crystal; space group; system; functional; compression modulus [GPa]; experiment
B1 PbTe; -; -; r2SCAN+rVV10; 45; bulk modulus = 41.1 GPa (NaCl type, single crystal, 298 K, ultrasonic)
GeNiSi; #216; -; MACE-MPA-0 (machine-learned potential); 127; -
AgAl2Ti; #160; -; EAM (force field); 83; -
Si6TaVZr; #3; -; PET-OMAD-S (machine-learned potential); 156; -
FeRu; #221; -; MACE-MPA-0 (machine-learned potential); 211; -
C5Si4Ta; #160; -; GFN1-xTB (tight binding); 184; -
ordered Cd0.25Zn0.75O; #215; -; PBEsol; 133; -
H3MnRb; #221; -; PBEsol; 45; -
BaPd2P2; I4/mmm; started as I4/mmm; rev-vdW-DF2; 90; -
BiSbY2; #166; -; PET-OMat-S (machine-learned potential); 53; -
SrInSn; P63/mmc; -; MACE-MPA-0 (machine-learned potential); 35; -
cubic perovskite HfO3Sr; -; -; PBE; 163; -